Task: estimate the HSE06 hybrid DFT result for the (100) GaNiRuV surface [I-4m2] (thickness t = 7.6 Å).
Answer: computed Eg 0.00 eV

Task: estimate the HSE12 result for the (101) AgIn4La5 surface [P4/mmm] (thickness t = 10.9 Å).
Answer: computed Eg 0.00 eV

Q: What does HSE12 give for the (101) surface of MgIn2Se4 [I-42m] (5.2 Å film)?
A: The computed Eg is 2.56 eV.

Q: What does SOGGA give for Cr2Mn3V4 [P-3m1]?
A: The computed Eg is 0.00 eV.

Task: estimate the HSE06 hybrid DFT result for the (100) Ga3MgPt surface [I4mm] (thickness t = 3.8 Å).
Answer: computed Eg 0.00 eV

Q: What does GGA-PBEsol give for the (10-10) In3La3Pt2Rh surface [P-62m] (thickness t = 19.9 Å)?
A: The computed Eg is 0.00 eV.

Q: What does HSE06+D3(BJ) give for GaGeSe [C2/m]?
A: The computed Eg is 1.01 eV.

Q: What does HSE06 hybrid DFT give for the (010) surface of MnPt2Zn8 [Immm] (7.0 Å film) (remark: not the ground state)?
A: The computed Eg is 0.00 eV.

Task: estimate the HSE06 hybrid DFT result for AgS6V3 [R-3].
Answer: computed Eg 0.00 eV

Q: What does WC give for the (110) Cr8W surface [I4/mmm] (thickness t = 18.2 Å)?
A: The computed Eg is 0.00 eV.

Q: What does HSE06 hybrid DFT give for the (001) surface of LiGaSi2O6 [C2/c] (7.4 Å film)?
A: The computed Eg is 3.91 eV.

Q: What does GGA-PBEsol give for a (100) film of Ni2AuGa (about 9 Å thick (on the ordered crystal's own axes), with Pd for the outermost Ni)?
A: The computed Eg is 0.00 eV.

Q: What does revTPSS give for CoMn4Ni3 [Im-3m]?
A: The computed Eg is 0.00 eV.

Task: estimate the vdW-DF-cx result for the (010) strontium zirconium selenide surface [Pnma] (thickness t = 3.9 Å).
Answer: computed Eg 1.61 eV

Task: estimate the HSE06 hybrid DFT result for Fe5Pt3PdNi [P4mm].
Answer: computed Eg 0.00 eV

Task: estimate the HSE06 hybrid DFT result for the (11-20) AsHgP surface [R3m] (thickness t = 3.5 Å).
Answer: computed Eg 0.00 eV

Task: estimate the GGA-PBEsol result for Pt3Si [I4/mcm].
Answer: computed Eg 0.00 eV

Q: What does PBEsol+SOC give for Tm2Ni2Al [Immm]?
A: The computed Eg is 0.00 eV.

Q: What does DFT-LDA give for the (100) As2SeSiY4 surface [I-4m2] (thickness t = 11.5 Å)?
A: The computed Eg is 0.00 eV.

Task: estimate the TASK result for MgTl2SiSe4 [I-42m].
Answer: computed Eg 1.80 eV

Q: What does HSE06 hybrid DFT give for the (110) AgAl2Mn surface [P4/mmm] (thickness t = 7.9 Å)?
A: The computed Eg is 0.00 eV.

Task: estimate the BEEF-vdW result for the (111) L12 Ag3In surface (thickness t = 4.8 Å).
Answer: computed Eg 0.00 eV

Task: estimate the HISS result for the (010) LaN2OTa surface [Pbcm] (thickness t = 5.6 Å).
Answer: computed Eg 3.64 eV
Measurements on bulk LaN2OTa (phase not stated) find an optical gap of 2.0 eV (powder, diffuse reflectance onset).

Q: What does r2SCAN meta-GGA give for the (10-10) surface of Fr3OI [P63/mmc] (21.1 Å film)?
A: The computed Eg is 1.77 eV.

Q: What does GAM give for the (11-20) potassium hexafluorophosphate surface [R-3] (thickness t = 14.6 Å)?
A: The computed Eg is 7.47 eV.

Task: estimate the DFT-LDA result for Cu4LaS4Te4Y3 [P1].
Answer: computed Eg 0.47 eV

Q: What does r2SCAN+SOC give for CuHfSi4Zr [Cmcm]?
A: The computed Eg is 0.00 eV.

Q: What does r2SCAN+rVV10 give for HSe2Ta [Cm]?
A: The computed Eg is 1.93 eV.

Q: What does r2SCAN meta-GGA give for the (001) NbSi4Ti surface [C2/m] (thickness t = 14.3 Å)?
A: The computed Eg is 0.00 eV.

Task: estimate the HSE06 hybrid DFT result for the (010) Au5Ta surface [Amm2] (thickness t = 4.2 Å).
Answer: computed Eg 0.00 eV

Q: What does GGA-PBEsol give for the (001) GeSi2 surface [Pmna] (5.5-Å-thick slab passivated with hydrogen)?
A: The computed Eg is 1.67 eV.

Task: estimate the HSE06 hybrid DFT result for FeMn2Ni3Pd3 [R32] (remark: not the ground state).
Answer: computed Eg 0.00 eV